DFT results

At the DFT-r2SCAN level, SrCaCu₄Ge₂ (space group P6̄m2, No. 187) shows an elastic constant (C11) of 167 GPa, an elastic constant (C12) of 59.0 GPa, an elastic constant (C13) of 17.6 GPa, an elastic constant (C33) of 98.7 GPa and an elastic constant (C44) of 17.6 GPa.
At the DFT-HSE06 level, NaHgSb (space group P6₃mc, No. 186) shows a theoretical band gap with spin-orbit coupling of 0.00 eV.
According to r2SCAN+rVV10 shifted to the HSE06 gap, C32H30N10O4S2 (space group P-1) has an onset of direct absorption at 1 per μm of 3.03 eV, a theoretical onset above band gap of 0.04 eV, an onset of direct absorption at 10 per μm of 3.47 eV, a direct absorption at 589 nm of 0.00 per μm and an efficiency of an ideal solar cell 0.5 μm thick by direct absorption of 2.7 %.
At the r2SCAN+U level, Cs2PuBr4Cl2 (space group C2/m) shows a volume of 37 Å³ per atom.
According to DFT-r2SCAN, NiAl₂S₄ (space group Imma, No. 74) has a theoretical band gap of 0.3 eV.
At the DFT-r2SCAN level, Rb₃AuSi₄ (space group Pmmn, No. 59) shows a mean Bader charge (Rb) of 0.77 e, a mean Bader charge (Au) of -1.02 e and a mean Bader charge (Si) of -0.32 e.
According to r2SCAN+rVV10, BaScAu₂Sb₂ (space group P3̄m1, No. 164) has a unscreened plasma energy of free electrons of 2.69 eV, a least unscreened plasma energy over polarisations of 0.94 eV, a lowest plasmon of 11.62 eV, a sunlight absorbed by an opaque piece of 53 %, a daylight through a 10 nm film of 28 % and a width of hyperbolic range of 0.11 eV.
According to r2SCAN+rVV10, MoO₂Cl₂·H₂O (space group Pmn2₁, No. 31) has a distance to the next valence band of 0.00 eV.
According to r2SCAN+rVV10 shifted to the HSE06 gap, C10H6B2N4F4 (space group C2/m) has an onset of direct absorption at 1 per μm of 4.97 eV, a theoretical onset above band gap of 0.13 eV, an onset of direct absorption at 10 per μm of 5.05 eV, a direct absorption at 589 nm of 0.00 per μm and an efficiency of an ideal solar cell 0.5 μm thick by direct absorption of 0.0 %.
According to DFT-r2SCAN, Y₂MgHfO₆ (space group P2₁/c, No. 14) has a gap slope with pressure of -10.2 meV/GPa, a theoretical gap slope with log volume of 1.60 eV, a theoretical least direct gap slope with log volume of 0.69 eV and a hydrostatic bulk modulus of 157 GPa.
According to r2SCAN+rVV10, AgScTe₂ (space group P4̄2₁m, No. 113) has a field gradient Vzz (Ag) of 4.62 ×10²¹ V/m², a field gradient's asymmetry (Ag) of 0.00, a field gradient Vzz (Sc) of -0.27 ×10²¹ V/m², a field gradient's asymmetry (Sc) of 0.50, a quadrupole coupling size (Sc) of 1.44 MHz and a highest NQR line (Sc) of 0.300 MHz.
At the r2SCAN+U level, FeB₂O₄ (space group P1̄, No. 2) shows a largest spin moment within a sphere of 3.48 μB.
At the DFT-r2SCAN level, TaCuGa (space group I4/mmm, No. 139) shows a quadrupole coupling size (Cu) of 7.91 MHz, a highest NQR line (Cu) of 4.27 MHz, a field gradient Vzz (Ga) of 1.23 ×10²¹ V/m², a field gradient's asymmetry (Ga) of 0.00, a quadrupole coupling size (Ga) of 5.09 MHz and a highest NQR line (Ga) of 2.54 MHz.
At the r2SCAN+rVV10 level, C₂₀H₃₄N₄O₈ (space group P1̄, No. 2) shows a volume of 8 Å³ per atom.
According to r2SCAN+U, Ca2MnAlO5 (space group Ima2) has a resistivity times mean free path along worst axis of 117 ×10⁻¹⁶ Ω m² and a spin polarisation of current of 100 %.
According to r2SCAN shifted to the HSE06 gap, BaCe₂ZnS₅ (space group I4/mcm, No. 140) has a theoretical onset above band gap of 0.08 eV, an onset of direct absorption at 10 per μm of 4.04 eV, a direct absorption at 589 nm of 0.00 per μm and an efficiency of an ideal solar cell 0.5 μm thick by direct absorption of 14.9 %.
At the r2SCAN+SOC level, LiLaBe₂H₈ (space group P3̄, No. 147) shows a valence spin splitting of 0.00 meV, a valence spin splitting coefficient α of 0.00 eV Å, a conduction spin splitting of 0.00 meV and a conduction spin splitting coefficient α of 0.00 eV Å.
According to r2SCAN+U, Sr₃CrSbO₇ (space group I4mm, No. 107) has a hole mass (in the ab plane) of 2.2 m_e.
According to DFT-r2SCAN, CaRh₂TeO₆ (space group R3, No. 146) has a volume of 12 Å³ per atom.
At the DFT-r2SCAN level, YSe₂ (space group P2₁/c, No. 14) shows an elastic constant (C11) of 153 GPa, an elastic constant (C12) of 44.9 GPa, an elastic constant (C13) of 36.6 GPa, an elastic constant (C22) of 118 GPa, an elastic constant (C23) of 56.6 GPa and an elastic constant (C33) of 123 GPa.
According to DFT-r2SCAN, Hf₄CN₃ (space group R3̄m, No. 166) has an interband ε2 (3 eV) of 2.3 and an interband ε2 (5 eV) of 5.2.
At the DFT-r2SCAN level, Sr4PdAu3 (space group Pmm2) shows an elastic constant (C11) of 60.9 GPa, an elastic constant (C12) of 33.7 GPa, an elastic constant (C13) of 27.2 GPa, an elastic constant (C22) of 66.1 GPa, an elastic constant (C23) of 34.4 GPa and an elastic constant (C33) of 70.0 GPa.
At the r2SCAN shifted to the HSE06 gap level, CsGa(SeO4)2 (space group P-3) shows a refractive index at long wavelengths of 1.68, an electronic permittivity of 2.82, a refractive index at 589 nm of 1.70, a birefringence at long wavelengths of 0.010, a birefringence at 589 nm of 0.011 and a Abbe number of 51.
According to DFT-r2SCAN, Ba₄YRe₂O₁₂ (space group R3̄m, No. 166) has a mean Bader basin volume (Ba) of 22.3 Å³, a mean Bader basin volume (Y) of 11.7 Å³, a mean Bader basin volume (Re) of 8.9 Å³ and a mean Bader basin volume (O) of 13.2 Å³.